Relaxed structures from a DFT study of the reaction Al-O + NH3 → Al-NH2 + H-O of one molecule with one Al-O bond in amorphous LaAlO3

They can include metastable forms, forms that only their symmetry keeps from distorting, and reference structures, such as a clean host or a free molecule. Many lattices were held, and may come from another functional. Learned potentials proposed many of the starting structures, and made any amorphous part.

A cell of the film with the gas or its products, at a minimum along the reaction's path (21 Al, 3 H, 21 La, 1 N and 63 O atoms), relaxed in r2SCAN+rVV10:
109
Lattice="11.4109 -0.0648 0.4733 -0.0711 11.2932 -0.0575 0.4808 -0.0543 11.5943" pbc="T T T"
La 0.709 8.687 0.38
Al 1.169 2.42 0.948
O 9.475 2.656 0.938
La 7.88 9.601 1.016
O 5.056 2.347 1.099
La 4.363 10.976 1.126
La 8.159 4.702 1.241
Al 0.439 5.618 1.375
O 5.751 8.64 1.456
Al 9.847 1.043 1.554
O 2.398 1.33 1.68
O 1.104 4.026 1.683
O 1.578 6.888 1.9
O 0.595 10.189 2.178
La 3.372 4.633 2.271
O 11.344 1.49 2.47
O 4.85 6.371 2.456
O 8.821 0.115 2.651
Al 1.243 0.478 2.706
Al 5.734 2.428 2.699
O 10.221 8.13 2.701
O 7.155 3.401 2.819
O 10.361 5.33 2.759
O 7.824 6.427 3.022
Al 5.229 8.058 3.202
Al 9.489 6.708 3.393
Al 2.234 7.5 3.447
O 5.379 0.867 3.475
O 3.526 8.711 3.477
O 4.687 3.466 3.711
Al 11.085 9.167 3.825
O 6.381 9.509 3.75
O 2.595 5.973 4.189
O 0.905 8.365 4.289
Al 9.111 0.103 4.38
O 1.752 0.31 4.354
La 10.835 3.443 4.437
La 6.302 5.085 4.463
Al 6.052 11.034 4.527
O 1.807 3.3 4.726
O 9.864 9.906 4.828
O 5.581 7.37 4.926
O 10.072 1.409 4.985
La 3.698 1.93 5.23
O 9.562 6.819 5.167
O 8.663 4.11 5.333
O 7.645 0.143 5.351
Al 2.188 4.886 5.466
La 7.682 8.489 5.478
La 2.667 9.816 5.718
O 4.955 10.968 5.94
O 0.573 5.276 6.002
Al 8.804 5.577 6.215
O 5.674 2.996 6.447
O 3.507 4.794 6.621
O 7.239 6.224 6.625
La 11.625 0.742 6.787
O 2.553 0.788 6.87
La 11.189 7.588 6.901
O 2.428 7.868 6.944
O 0.418 9.848 6.896
La 7.988 2.09 7.115
O 10.465 2.799 7.287
O 6.594 9.236 7.406
La 4.88 7.166 7.493
Al 4.72 3.926 7.57
Al 5.501 10.615 7.628
Al 11.078 4.367 7.714
O 9.732 5.496 7.682
O 9.107 8.3 7.949
O 4.15 9.74 8.36
O 5.35 5.18 8.628
Al 1.984 8.02 8.637
O 6.4 0.465 8.712
O 0.399 0.833 8.7
O 0.473 4.171 8.739
O 3.821 3.059 8.835
O 0.446 7.166 8.791
Al 7.629 8.751 8.776
O 7.567 3.372 8.945
O 9.082 0.74 8.96
La 2.602 1.092 9.182
La 7.818 5.621 9.198
O 3.3 7.166 9.438
O 6.514 7.61 9.526
La 10.559 10.045 9.558
La 2.381 4.924 9.719
O 1.805 9.486 9.675
Al 7.636 0.222 10.034
Al 3.577 9.686 10.05
O 8.187 9.805 10.034
La 10.573 2.37 10.148
H 7.824 2.673 10.284
La 5.496 3.335 10.598
O 3.984 0.024 10.683
Al 10.867 6.642 10.687
O 1.524 2.537 10.83
O 9.616 5.455 10.754
N 7.825 1.924 11.055
O 0.744 6.128 11.325
O 10.456 8.245 11.33
O 6.823 5.096 11.369
O 3.929 4.867 11.496
La 5.224 7.011 11.575
O 3.676 8.907 11.628
O 10.408 -0.053 11.739
H 8.645 2.032 11.705
O 6.841 11.018 11.696
H 7.053 1.906 11.755

A cell of the film with the gas or its products, at a minimum along the reaction's path (21 Al, 3 H, 21 La, 1 N and 63 O atoms), relaxed in r2SCAN+rVV10:
109
Lattice="11.4109 -0.0648 0.4733 -0.0711 11.2932 -0.0575 0.4808 -0.0543 11.5943" pbc="T T T"
La 0.78 8.701 0.353
H 7.073 1.053 0.638
O 9.449 2.583 0.8
Al 1.099 2.428 0.923
La 4.386 11.261 0.857
O 4.766 2.573 1.227
La 8.241 4.678 1.213
O 5.861 8.875 1.321
La 8.265 9.302 1.253
Al 0.468 5.617 1.388
Al 9.687 0.92 1.532
O 2.312 1.21 1.53
N 7.608 0.926 1.559
O 1.14 4.024 1.71
O 1.581 6.913 1.904
H 7.606 1.843 2.049
H 7.122 0.29 2.195
La 3.423 4.698 2.164
O 0.643 10.119 2.187
O 4.888 6.524 2.345
O 11.272 1.501 2.434
Al 1.174 0.456 2.65
Al 5.603 2.54 2.742
O 10.131 8.185 2.739
O 7.098 3.418 2.782
O 10.395 5.342 2.782
O 9.268 10.962 2.788
O 7.85 6.493 2.912
Al 5.24 8.175 3.123
Al 9.494 6.699 3.404
Al 2.257 7.53 3.444
O 5.337 0.935 3.456
O 3.532 8.763 3.471
O 6.436 9.546 3.672
O 4.643 3.587 3.798
Al 11.059 9.202 3.851
O 2.7 6.016 4.171
O 1.653 0.395 4.327
O 0.898 8.363 4.283
La 6.289 5.177 4.435
Al 9.207 -0.015 4.532
La 10.886 3.413 4.489
Al 6.019 11.048 4.453
O 1.804 3.369 4.779
O 5.617 7.428 4.849
O 9.994 1.415 5.074
O 9.974 9.834 5.104
La 3.628 1.965 5.234
O 9.525 6.844 5.162
O 7.623 0.108 5.291
O 8.629 4.149 5.285
Al 2.229 4.975 5.465
La 7.648 8.505 5.48
La 2.599 9.834 5.688
O 4.867 10.904 5.793
O 0.61 5.413 5.967
Al 8.799 5.592 6.201
O 5.702 3.06 6.423
O 7.236 6.25 6.603
O 3.513 4.846 6.673
O 2.5 0.835 6.877
La 11.568 0.758 6.855
La 11.127 7.679 6.898
O 2.391 7.877 6.908
La 7.961 2.199 6.974
O 0.426 9.869 7.009
O 10.532 2.92 7.14
O 6.546 9.208 7.389
La 4.853 7.155 7.501
Al 5.429 10.591 7.455
Al 4.736 3.934 7.583
Al 11.151 4.458 7.668
O 9.745 5.533 7.657
O 9.084 8.386 8.1
O 6.389 0.57 8.247
O 4.115 9.731 8.256
O 5.428 5.171 8.608
Al 1.933 8.044 8.596
O 0.533 4.188 8.684
O 0.41 7.188 8.791
Al 7.545 8.793 8.824
O 9.051 0.785 8.864
O 3.893 3.044 8.863
O 7.783 3.284 9.059
O 11.674 0.847 9.237
La 2.485 1.181 9.195
La 7.839 5.591 9.199
O 3.292 7.258 9.422
O 6.496 7.575 9.507
Al 7.498 0.345 9.614
La 10.45 10.094 9.604
La 2.463 4.899 9.75
O 1.765 9.504 9.662
Al 3.549 9.665 9.949
La 10.356 2.574 10.077
O 7.863 9.98 10.064
O 3.999 0.032 10.5
La 5.729 3.197 10.601
O 9.714 5.3 10.693
Al 10.886 6.575 10.675
O 1.544 2.662 10.822
O 6.68 1.022 10.996
O 0.768 6.133 11.337
O 6.932 5.099 11.393
O 10.329 8.116 11.372
O 4.008 4.978 11.46
La 5.287 7.088 11.552
O 3.694 9.01 11.589
O 10.347 10.942 11.797

A cell of the film with the gas or its products, at a minimum along the reaction's path (21 Al, 3 H, 21 La, 1 N and 63 O atoms), relaxed in r2SCAN+rVV10:
109
Lattice="11.4109 -0.0648 0.4733 -0.0711 11.2932 -0.0575 0.4808 -0.0543 11.5943" pbc="T T T"
O 6.392 11.174 0.224
La 0.798 8.679 0.406
O 9.483 2.768 0.949
Al 1.147 2.414 0.959
La 7.902 9.628 1.058
La 4.406 10.956 1.182
O 4.811 2.533 1.295
La 8.173 4.714 1.261
Al 0.459 5.616 1.436
O 5.747 8.654 1.428
Al 9.778 1.139 1.532
O 2.345 1.217 1.577
O 1.126 4.014 1.714
O 1.618 6.876 1.949
O 0.603 10.165 2.187
La 3.386 4.618 2.353
O 11.312 1.494 2.481
O 4.915 6.372 2.482
O 8.816 0.143 2.634
Al 1.217 0.461 2.688
O 10.254 8.122 2.717
Al 5.708 2.478 2.778
O 7.152 3.409 2.832
O 10.402 5.327 2.845
O 7.851 6.474 3.052
Al 5.254 8.082 3.186
Al 9.52 6.715 3.423
O 3.557 8.765 3.438
O 5.357 0.886 3.498
Al 2.282 7.536 3.467
O 6.411 9.533 3.692
Al 11.106 9.153 3.845
O 4.742 3.515 3.872
O 2.72 6.067 4.26
O 0.945 8.386 4.315
Al 9.099 0.102 4.355
O 1.719 0.372 4.35
La 6.323 5.176 4.45
La 10.916 3.427 4.49
Al 6.049 11.031 4.509
O 1.944 3.426 4.682
O 9.899 9.941 4.825
O 5.606 7.446 4.942
O 9.975 1.434 5.004
O 9.592 6.873 5.19
O 7.641 0.096 5.339
La 3.697 1.943 5.289
O 8.665 4.155 5.331
Al 2.337 4.959 5.52
La 7.701 8.526 5.47
La 2.666 9.801 5.756
O 4.96 10.921 5.929
O 0.803 5.371 6.207
Al 8.839 5.615 6.221
O 5.717 2.788 6.635
O 3.712 4.805 6.619
O 7.276 6.269 6.634
La 11.578 0.682 6.765
O 2.53 0.769 6.908
La 8.144 2.188 6.931
O 0.452 9.827 6.93
O 10.73 2.901 6.959
La 11.245 7.564 6.95
O 2.468 7.86 6.975
O 6.708 9.29 7.429
La 4.931 7.07 7.539
O 9.843 5.569 7.627
Al 5.495 10.529 7.581
Al 4.775 3.84 7.658
Al 11.151 4.394 7.734
O 9.17 8.287 8.109
O 4.189 9.623 8.319
O 8.407 3.445 8.745
O 5.54 5.037 8.671
Al 2.045 8.013 8.674
O 8.947 0.614 8.799
O 0.357 4.132 8.83
Al 7.651 8.754 8.841
O 3.756 3.059 8.887
O 0.498 7.192 8.873
O 6.142 0.313 8.964
O 11.696 0.803 9.137
La 2.455 1.121 9.206
La 7.91 5.612 9.206
O 3.333 7.109 9.476
O 6.498 7.598 9.506
La 10.525 10.044 9.562
H 5.314 0.28 9.654
O 1.883 9.526 9.677
La 2.284 4.87 9.816
Al 3.648 9.7 10.015
Al 7.654 0.265 10.118
O 8.135 9.812 10.134
La 10.321 2.355 10.157
H 7.945 2.804 10.248
O 4.216 0.067 10.507
N 7.649 2.005 10.828
La 5.44 3.275 10.775
Al 10.886 6.742 10.758
O 1.545 2.57 10.851
O 9.565 5.663 10.858
O 6.829 5.053 11.362
O 0.731 6.156 11.399
O 10.554 8.366 11.388
O 3.896 4.915 11.573
La 5.245 6.971 11.575
O 3.734 8.992 11.617
O 10.294 0.076 11.682
H 7.823 2.07 11.827
